Computed values

Crystal & Space group & Case & Method & Electron affinity [eV] \\
\hline
CsAcS₂ & R3̄m, No. 166 & (112̄0)-oriented surface, 4.4 Å film & HLE17 & 1.97 \\
Sr₂Sn & - & slab model of the (001) surface, about 10 Å thick, with Ca for the outermost Sr & HSE06 & 2.38 \\